Simulation summary

compound	space group	system	theory	remark	result	measured
Ba2O8P2Zn	P-3m1, trigonal	-	G₀W₀@r2SCAN	-	calculated G0W0 band gap 7.53 eV	-
Tl2CdSiTe4	I-42m	-	r2SCAN+rVV10	-	bulk modulus K 28 GPa	-
AsCuGa2Se2	I-4m2, tetragonal	-	r2SCAN+rVV10	-	volume per atom 22 Å³/atom	-
(110)-oriented Heusler InMnPd2 surface	-	-	r2SCAN	-	surface energy σ 1.2 J m⁻²	-
YAgAl2	R-3m	-	r2SCAN	-	rigidity modulus 53 GPa; elastic modulus (E) 134 GPa	-
YbHf15Ge16	Cm	no spin	r2SCAN	-	volume per atom 18 Å³/atom	-
digallium tritelluride (Ga2Te3)	Imm2, orthorhombic	-	HSE06	-	calculated lowest direct bandgap 1.18 eV; calculated SOC-corrected band gap 0.93 eV	Ga2Te3 (defect zincblende, F-43m): band gap 1.35 eV
(10-2)-oriented As3Bi4Te surface	Pm, monoclinic	-	r2SCAN+rVV10	-	surface energy σ 0.4 J m⁻²	-
GeSiSn2	I-42d, tetragonal	boron interstitial defect (B_i)	r2SCAN	may include the filling of a band	binding energy of an extra boron atom to the host lattice -3.38 eV	-
SmOF	R-3m	-	r2SCAN	-	rigidity modulus 66 GPa; elastic modulus (E) 172 GPa	-
(2-1-12)-oriented PbSb2O6-type calcium metaantimonate surface	-	-	r2SCAN+rVV10	-	surface energy σ 1.3 J m⁻²	-
(101)-oriented Ba4C2CuLiO10 surface	I-42m, tetragonal	-	r2SCAN	may be polar	surface energy σ 0.7 J m⁻²	-
CdBe4Te5 (cadmium beryllium telluride)	I-4m2, tetragonal	-	r2SCAN+rVV10	-	calculated density 5.31 g/cc; ΔE vs. competing phases 34 meV per atom; cohesive energy (E_coh) 3.38 eV per atom	-
Cd2Sn2BiP3 (cadmium tin bismuth phosphide)	C2, monoclinic	-	G₀W₀@r2SCAN (with r2SCAN's spin-orbit coupling added)	-	calculated minimum direct band gap (G0W0+SOC) 0.35 eV; calculated energy difference between the lowest direct and fundamental quasiparticle gaps (G₀W₀ including spin–orbit coupling) 0.00 eV	-
CoIn2 intermetallic	Fddd, orthorhombic	(001) surface plane	r2SCAN+rVV10	-	surface energy σ 1.0 J m⁻²	-
CaLaAlO4	I4mm	-	HSE06	-	calculated bandgap energy 4.5 eV	-
Hf6Pt7Al16 intermetallic	Fm-3m, cubic	-	r2SCAN	-	calculated density 10.22 g/cc; ΔE vs. competing phases -45 meV per atom; cohesive energy (E_coh) 5.62 eV per atom; N(EF) 0.28 per eV per atom	-
BiCd2O6Sb	R3, rhombohedral	-	r2SCANh	-	calculated bandgap energy 3.3 eV	-
CaWO4	I41/a	-	HSE06	-	calculated lowest direct bandgap 5.68 eV	-
AgAsGa2Se2	I-4m2, tetragonal	-	r2SCAN+rVV10	-	bulk modulus K 64 GPa	-
ClSeY	Pmmn, orthorhombic	-	r2SCAN	-	net spin moment 0.0 μ_B/atom	-
zinc carbodiimide (ZnCN2)	I-42d, tetragonal	-	HSE06	-	calculated lowest direct bandgap 5.34 eV	-
N5OZr6	P6_3/mcm, hexagonal	-	r2SCAN	-	volume per atom 12 Å³/atom	-
Hf2TcPd intermetallic	Fm-3m, cubic	-	r2SCAN+rVV10	-	calculated density 13.42 g/cc; ΔE vs. competing phases 68 meV per atom; cohesive energy (E_coh) 6.75 eV per atom; N(EF) 0.70 per eV per atom	-
SnVO4	I41md	-	r2SCAN+U+rVV10	-	rigidity modulus 105 GPa; elastic modulus (E) 273 GPa	-
Ca32Ti7WN32	P1	(1-10) surface	r2SCAN	may be polar	surface energy σ 0.9 J m⁻²	-
(110)-oriented Mg2SSe2Zn surface	Cmc2_1, orthorhombic	-	r2SCAN+rVV10	-	E_vac − E_VBM 6.5 eV	-
S2TeZn3	Cc, monoclinic	-	a fit to the RPA's screening (on r2SCAN's bands)	-	screening wave vector 1.24 Å⁻¹	-
CaCu2Zn9 intermetallic	I4_1/amd, tetragonal	-	r2SCAN	-	calculated density 6.96 g/cc; ΔE vs. competing phases -18 meV per atom; cohesive energy (E_coh) 2.14 eV per atom; N(EF) 0.31 per eV per atom	-
2H-tungsten disulphide	-	-	r2SCAN+rVV10	-	calculated density 7.48 g/cc; ΔE vs. competing phases 6 meV per atom; cohesive energy (E_coh) 5.76 eV per atom	density 7.5 g/cm³ (hexagonal, 298 K), cohesive energy 5.71 eV per atom (heats of formation)
HfZr2Al4C6 (hafnium zirconium aluminum carbide)	R-3m, rhombohedral	-	r2SCAN	-	rigidity modulus 146 GPa; elastic modulus (E) 353 GPa	-
Li2MgSe4Si	Pmn2_1, orthorhombic	-	r2SCAN	-	net spin moment 0.0 μ_B/atom	-